Computed values

compound  symmetry  method  result
beta-PbTeO3  -  r²SCAN  field gradient Vzz (Pb) -24.7 ×10²¹ V/m²; field gradient's asymmetry (Pb) 0.10; field gradient Vzz (Te) -44.2 ×10²¹ V/m²; field gradient's asymmetry (Te) 0.08
Ta3W  Cmmm  r²SCAN  field gradient Vzz (W) -7.10 ×10²¹ V/m²; field gradient's asymmetry (W) 0.42
HgCdOSe  Pca21  r²SCAN  field gradient Vzz (Cd) 11.5 ×10²¹ V/m²; field gradient's asymmetry (Cd) 0.46; field gradient Vzz (O) -2.32 ×10²¹ V/m²; field gradient's asymmetry (O) 0.55; quadrupole coupling size (O) 1.44 MHz; highest NQR line (O) 0.410 MHz
Hf2TiZnN  P4/mmm  r²SCAN  field gradient Vzz (Hf) -32.8 ×10²¹ V/m²; field gradient's asymmetry (Hf) 0.02; quadrupole coupling size (Hf) 2674 MHz; highest NQR line (Hf) 573 MHz; field gradient Vzz (Ti) -11.1 ×10²¹ V/m²; field gradient's asymmetry (Ti) 0.00
Sr2Ag  Pnma  r²SCAN  field gradient Vzz (Ag) 2.33 ×10²¹ V/m²; field gradient's asymmetry (Ag) 0.87
Ti3FeCo2  P4/mmm  r²SCAN  field gradient Vzz (Fe) 0.63 ×10²¹ V/m²; field gradient's asymmetry (Fe) 0.00; field gradient Vzz (Co) -0.31 ×10²¹ V/m²; field gradient's asymmetry (Co) 0.00; quadrupole coupling size (Co) 3.11 MHz; highest NQR line (Co) 0.666 MHz
VNi5Ir6  Immm  r²SCAN  field gradient Vzz (V) -1.15 ×10²¹ V/m²; field gradient's asymmetry (V) 0.01; quadrupole coupling size (V) 1.45 MHz; highest NQR line (V) 0.311 MHz
Y2Ni4PtGe3  P-4m2  r²SCAN  field gradient Vzz (Y) -1.38 ×10²¹ V/m²; field gradient's asymmetry (Y) 0.84
C24H20Br2N2O4  P-1  r2SCAN+rVV10  field gradient Vzz (N) 11.9 ×10²¹ V/m²; field gradient's asymmetry (N) 0.67; quadrupole coupling size (N) 5.87 MHz; highest NQR line (N) 5.38 MHz; field gradient Vzz (Br) 73.0 ×10²¹ V/m²; field gradient's asymmetry (Br) 0.08
Ba4Ag3Sn  Pmm2  r²SCAN  field gradient Vzz (Sn) -12.8 ×10²¹ V/m²; field gradient's asymmetry (Sn) 0.20
YPdGa6  P4/mmm  r²SCAN  field gradient Vzz (Y) 2.87 ×10²¹ V/m²; field gradient's asymmetry (Y) 0.00; field gradient Vzz (Pd) 2.68 ×10²¹ V/m²; field gradient's asymmetry (Pd) 0.00; quadrupole coupling size (Pd) 42.8 MHz; highest NQR line (Pd) 12.8 MHz
Ba6Rh2Se  Pnnm  r²SCAN  field gradient Vzz (Rh) 1.13 ×10²¹ V/m²; field gradient's asymmetry (Rh) 0.96; field gradient Vzz (Se) -3.64 ×10²¹ V/m²; field gradient's asymmetry (Se) 0.48
SrMgZn17  R3m  r²SCAN  field gradient Vzz (Sr) 0.79 ×10²¹ V/m²; field gradient's asymmetry (Sr) 0.00; quadrupole coupling size (Sr) 5.83 MHz; highest NQR line (Sr) 0.971 MHz; field gradient Vzz (Mg) 0.18 ×10²¹ V/m²; field gradient's asymmetry (Mg) 0.00
YSc2Au4Zn  R-3m  r²SCAN  field gradient Vzz (Zn) -1.54 ×10²¹ V/m²; field gradient's asymmetry (Zn) 0.00; quadrupole coupling size (Zn) 4.55 MHz; highest NQR line (Zn) 1.36 MHz
RbNaAl2Cl8  R-3  r2SCAN+rVV10  field gradient Vzz (Rb) -0.74 ×10²¹ V/m²; field gradient's asymmetry (Rb) 0.00; quadrupole coupling size (Rb) 2.37 MHz; highest NQR line (Rb) 1.19 MHz; field gradient Vzz (Na) -0.083 ×10²¹ V/m²; field gradient's asymmetry (Na) 0.00
Sr2PdAl3  P63/mmc  r²SCAN  field gradient Vzz (Sr) 3.70 ×10²¹ V/m²; field gradient's asymmetry (Sr) 0.00; quadrupole coupling size (Sr) 27.3 MHz; highest NQR line (Sr) 4.55 MHz; field gradient Vzz (Pd) -1.53 ×10²¹ V/m²; field gradient's asymmetry (Pd) 0.00